Ca2CrRuO6 [C2/m] | r2SCAN+SOC | magnetic anisotropy constant 0.26 MJ/m³ | magnetic anisotropy energy 0.089 meV per magnetic atom
rock-salt PbSe [Fm-3m, no. 225], selenium vacancy defect | DD-RSH-CAM (remark: further charges may be stable) | transition level above valence band (+2/0) 0.33 eV | transition level below conduction band (+2/0) 0.19 eV
Zr2PtCu [Amm2] | r2SCAN meta-GGA | nearest neighbours (Pt–Cu) 2.70 Å | nearest neighbours (Zr–Cu) 2.78 Å | nearest neighbours (Zr–Pt) 2.79 Å
ThTm2Dy3Tb6 [C2/m, no. 12] | r2SCAN meta-GGA | energy above hull 47 meV/atom
Na2CaP4O12 [P4/nbm], holes | r2SCAN+SOC | highest power factor over relaxation time (900 K) 10 ×10¹⁰ W/(m K² s)
Co4NiPt3 [Immm] | r2SCAN+SOC | magnetic anisotropy constant 0.32 MJ/m³ | magnetic anisotropy energy 0.040 meV per magnetic atom | magnetic anisotropy field 0.71 T | magnetic hardness parameter 0.56 | bound on the energy product 249 kJ/m³
IrY6Br10 [P-1, no. 2] | r2SCAN+rVV10 | field gradient Vzz (Ir) 50.8 ×10²¹ V/m² | field gradient's asymmetry (Ir) 0.08 | quadrupole coupling size (Ir) 1003 MHz | highest NQR line (Ir) 502 MHz
V3IrO9 [C2/c, no. 15], antisite vanadium on the iridium sublattice, under the most favorable growth conditions for the defect | r2SCAN with HSE06 band edges | formation energy with Fermi level in mid gap 0.09 eV